Calculated properties

formula; space group; system; functional; calculated energy gap [eV]
Ti₄SiC₂Sb(112̄0) surface; P6̄m2, No. 187; 6.2 Å film; r2SCAN+SOC; 0.00
TeS₂ (tellurium disulfide); C2, No. 5; two-dimensional crystal, 4 layers; r2SCAN+D3(BJ); 1.59
Pd8InSn2; Immm; (001) surface, 6.1 Å film; HSE06; 0.00
BaAu2SnSb; I-4m2; (100) surface, 7.1 Å film; r2SCAN; 0.00